ωB97M-V//PBE0-D3(BJ) predicts that the gas-phase reaction SeH(NMe2) → SeH2 + MeN=CH2 (remark: not checked against measurements) has a reaction enthalpy at 298 K of 20.7 kJ mol⁻¹, a ΔG (298 K, 1 bar) of -27 kJ mol⁻¹, a ΔG (500 K, 1 bar) of -59 kJ mol⁻¹ and a ΔG (700 K, 1 bar) of -91 kJ mol⁻¹.
PBE0-D3(BJ) gives the gas-phase reaction Zn(C2H5)(hfac) → Zn(hfac) + C2H5 (hfac: hexafluoroacetylacetonate) (remark: not checked against measurements) a reaction enthalpy at 298 K of 272.6 kJ mol⁻¹ and an entropy change on reaction at a temperature of 298 K and a pressure of 1 bar of 180 J/(mol K).
ωB97M(2)//PBE0-D3(BJ) predicts that the gas-phase reaction Nb(CH3O)5 → NbH(CH3O)4 + HCHO (remark: not checked against measurements) has a reaction enthalpy at 298 K of 207.1 kJ mol⁻¹.
rev-vdW-DF2//PBE0-D3(BJ) predicts that the gas-phase reaction CH2CCO → CH2C + CO (remark: not checked against measurements) has a reaction enthalpy at 298 K of 232.4 kJ mol⁻¹.
rev-vdW-DF2//PBE0-D3(BJ) gives the gas-phase reaction BBr3 → BBr2 + Br (remark: not checked against measurements) a reaction enthalpy at 298 K of 404.0 kJ mol⁻¹.
PW6B95-D3(BJ)//ωB97X-D3(BJ) predicts that the gas-phase reaction MoOF4 + SiH3NHSiH3 → Mo(N(SiH3)2)(OH)F4 (second reactant: a molecular model of an imide bridge; surface modeled: silicon nitride) (remark: not checked against measurements) has an enthalpy of reaction at 298 K of 49.4 kJ mol⁻¹.
PBE0-D3(BJ) predicts that the gas-phase reaction CoCp(cod) + NH3 → Co(NH2)(cod) + CpH (cod: 1,5-cyclooctadiene) (remark: not checked against measurements; a ground state's spin is unsure) has a reaction enthalpy at 298 K of 155.3 kJ mol⁻¹ and a reaction entropy at a temperature of 298 K and a pressure of 1 bar of 67 J/(mol K).
r2SCAN-D4//ωB97X-D3(BJ) predicts that TaF5 + Zn(C2H5)2 → Ta(C2H5)F4 + Zn(C2H5)F (gas-phase ligand exchange) (remark: not checked against measurements) has an enthalpy of reaction at 298 K of 45.7 kJ mol⁻¹.
PW6B95-D3(BJ)//ωB97X-D3(BJ) gives HfF4 + BH3 → HfHF3 + BH2F (gas-phase ligand exchange) (remark: not checked against measurements) an enthalpy of reaction at 298 K of 60.8 kJ mol⁻¹.
CCSD(T)//ωB97X-D3(BJ) gives the gas-phase ligand exchange TaBr5 + SiH2Cl2 → TaHBr4 + SiHBrCl2 (remark: not checked against measurements) an enthalpy of reaction at 298 K of 28.8 kJ mol⁻¹.
PW6B95-D3(BJ)//ωB97X-D3(BJ) gives the gas-phase silylation Ni(CH2CHCH2)2 + Si2H6 → Ni(CH2CHCH2)(SiH3) + SiH3CH2CHCH2 (remark: not checked against measurements) an enthalpy of reaction at 298 K of 102.7 kJ mol⁻¹.
r2SCAN-D4//PBE0-D3(BJ) gives the gas-phase reaction PCl3 + H2O → PCl2(OH) + HCl (remark: not checked against measurements) a reaction enthalpy at 298 K of -21.7 kJ mol⁻¹.
PW6B95-D3(BJ)//ωB97X-D3(BJ) predicts that the gas-phase silylation Ti(N(CH3)2)2Cl2 + SiH4 → Ti(N(CH3)2)2(SiH3)Cl + HCl (remark: not checked against measurements) has an enthalpy of reaction at 298 K of 176.4 kJ mol⁻¹.
ωB97M-V//PBE0-D3(BJ) gives the gas-phase reaction MoI4 + H2 → MoHI3 + HI (remark: not checked against measurements) a reaction enthalpy at 298 K of 107.6 kJ mol⁻¹, a ΔG (298 K, 1 bar) of 92 kJ mol⁻¹, a ΔG (500 K, 1 bar) of 81 kJ mol⁻¹ and a ΔG (700 K, 1 bar) of 69 kJ mol⁻¹.
ωB97M(2)//PBE0-D3(BJ) gives the gas-phase reaction Zr(iPr)(NMe2)3 → ZrH(NMe2)3 + propene (remark: not checked against measurements) a reaction enthalpy at 298 K of 97.2 kJ mol⁻¹.
CCSD(T)//PBE0-D3(BJ) gives the gas-phase reaction CH3CH(CH3)NCHCH3 → CH3CHNCHCH3 + CH3 (remark: not checked against measurements) a reaction enthalpy at 298 K of 321.5 kJ mol⁻¹.